DFT results

crystal; symmetry; case; functional; remark; result; measured
rhombohedral ZnFeLa2O6; R-3; at 15 GPa; CHGNet 0.3.0 (machine-learned potential); -; lowest ω_opt(Γ) (< 0 if imaginary) 39.70 cm^-1; -
TiIr; Cmmm; +0.75% biaxial strain in the (001) plane; r2SCAN; -; lowest ω_opt(Γ) (< 0 if imaginary) 99.13 cm^-1; -
orthorhombic ZnHg2CdTeS3; Amm2; +4.5% shear strain between [010] and [001]; GAM; -; lowest ω_opt(Γ) (< 0 if imaginary) 21.13 cm^-1; -
tetragonal BiMgRb; P4/nmm; -2.25% biaxial strain in the (110) plane, other dimensions held; PBEsol; -; lowest ω_opt(Γ) (< 0 if imaginary) 51.52 cm^-1; -
orthorhombic Pb3PtLa2; Imm2; -; PBEsol; -; lowest ω_opt(Γ) (< 0 if imaginary) -31.82 cm^-1; -
cubic Co4TiSc; F-43m; -; PBEsol; -; lowest ω_opt(Γ) (< 0 if imaginary) 107.1 cm^-1; -
monoclinic Ga4Au4Sc2YLa; C2/m; -; PET-OMAD-S (machine-learned potential); -; lowest ω_opt(Γ) (< 0 if imaginary) 26.31 cm^-1; -
trigonal ZnSrS2O8; P-3m1; -; HSE06; -; lowest ω_opt(Γ) (< 0 if imaginary) -72.75 cm^-1; -
hexagonal CuBaAs; P-6m2; -; r2SCAN; -; lowest ω_opt(Γ) (< 0 if imaginary) 98.80 cm^-1; -
orthorhombic PtAu2; Immm; on the lattice of Rh2Pt; HISS; -; lowest ω_opt(Γ) (< 0 if imaginary) 129.1 cm^-1; -
orthorhombic Al2InBAs4; Amm2; -; r2SCAN; -; "lowest ω_opt(Γ) (< 0 if imaginary) 46.28 cm^-1; mean phonon thermal conductivity κph at a temperature of 300 K 14.48 W m⁻¹ K⁻¹; average κL at 300 K (isotopically pure) 14.54 W m⁻¹ K⁻¹"; -
Na4Be4AsP3; I4mm; at 6 GPa; PBEsol; -; "lowest ω_opt(Γ) (< 0 if imaginary) 142.4 cm^-1; ε∞ (isotropic average) 7.674; direction-averaged n(0) 2.770"; -
ZnWO4; P2/c; +2% uniaxial strain along [010], other dimensions held; PBEsol; -; lowest ω_opt(Γ) (< 0 if imaginary) 81.10 cm^-1; -
tetragonal ZnAuPd; I4mm; -; PBEsol; -; lowest ω_opt(Γ) (< 0 if imaginary) 97.55 cm^-1; -
trigonal lutetium oxyselenide; P-3m1; -; PBEsol; -; "lowest ω_opt(Γ) (< 0 if imaginary) 101.3 cm^-1; mean phonon thermal conductivity κph at a temperature of 300 K 14.54 W m⁻¹ K⁻¹; lattice thermal conductivity perpendicular to the c axis at 300 K 16.55 W m⁻¹ K⁻¹; phonon thermal conductivity along the c-axis at 300 K 10.51 W m⁻¹ K⁻¹; average κL at 300 K (isotopically pure) 15.03 W m⁻¹ K⁻¹"; -
triclinic Ag3CuSi2Se6; P1; at 0.5 GPa; PET-MAD-S 1.6 (machine-learned potential); -; lowest ω_opt(Γ) (< 0 if imaginary) 21.29 cm^-1; -
trigonal SrBaLi2Sb2; P-3m1; -; N12; -; lowest ω_opt(Γ) (< 0 if imaginary) 67.74 cm^-1; -
tetragonal Nb2HfN; P4/nmm; +3% biaxial strain in the (001) plane, other dimensions held; PET-MAD-S 1.6 (machine-learned potential); -; lowest ω_opt(Γ) (< 0 if imaginary) 63.64 cm^-1; -
hexagonal Al3Ti4; P6/mmm; -; LDA; -; lowest ω_opt(Γ) (< 0 if imaginary) 162.4 cm^-1; -
monoclinic SiSn; Cm; at 6 GPa; r2SCAN; -; lowest ω_opt(Γ) (< 0 if imaginary) 34.71 cm^-1; -
orthorhombic nickel monoaluminide; Pmmn; -; PET-MAD-S 1.6 (machine-learned potential); -; lowest ω_opt(Γ) (< 0 if imaginary) 124.9 cm^-1; -
trigonal AcLi2NaP2; P-3m1; -4.5% biaxial strain in the (0001) plane; r2SCAN; -; "lowest ω_opt(Γ) (< 0 if imaginary) 108.0 cm^-1; ε∞ (isotropic average) 8.891; direction-averaged n(0) 2.982"; -
orthorhombic Al4NP2As; Amm2; -; GFN1-xTB (tight binding); -; lowest ω_opt(Γ) (< 0 if imaginary) 58.52 cm^-1; -
trigonal LaLi2KP2; P-3m1; -; PET-OMat-S+D3(BJ) (machine-learned potential); -; lowest ω_opt(Γ) (< 0 if imaginary) 93.68 cm^-1; -
rhombohedral PtTe; R3m; -; r2SCAN; -; lowest ω_opt(Γ) (< 0 if imaginary) 76.85 cm^-1; -
8H-silicon carbide; -; +3% uniaxial strain along [1-100], other dimensions held; PBEsol; -; "lowest ω_opt(Γ) (< 0 if imaginary) 107.7 cm^-1; ε∞ (isotropic average) 7.256; direction-averaged n(0) 2.694"; "unstrained SiC (3C, F-43m): electronic permittivity 6.52 (index squared extrapolated to zero photon energy, refractive index extrapolation); unstrained SiC (moissanite, P63mc): refractive index 2.67"
hexagonal AlNbTi; P63/mmc; +3.6% shear strain between [11-20] and [1-100]; MACE-MPA-0 (machine-learned potential); -; lowest ω_opt(Γ) (< 0 if imaginary) 88.70 cm^-1; -
tetragonal AsVO4; I41/amd; -; LDA; -; lowest ω_opt(Γ) (< 0 if imaginary) -222.8 cm^-1; -
baddeleyite titanium dioxide; -; +4.5% shear strain between [100] and [010]; r²SCAN+D3(BJ); -; "lowest ω_opt(Γ) (< 0 if imaginary) 124.9 cm^-1; ε∞ (isotropic average) 6.914; direction-averaged n(0) 2.629"; "unstrained TiO2 (anatase, I41/amd): refractive index 2.55 (powder); unstrained TiO2 (rutile, P42/mnm): electronic permittivity 7.37 (weighted mean over directions)"
tetragonal AgEuSeF; P4/nmm; +2% uniaxial strain along [110]; PET-OMat-S (machine-learned potential); -; lowest ω_opt(Γ) (< 0 if imaginary) 35.83 cm^-1; -
rhombohedral PbNi5; R32; on the lattice of Pd5Pb; r2SCAN; doubtful; lowest ω_opt(Γ) (< 0 if imaginary) -78.64 cm^-1; -
monoclinic Nb2Ta2Zr; C2/m; -; r2SCAN; -; lowest ω_opt(Γ) (< 0 if imaginary) 65.84 cm^-1; -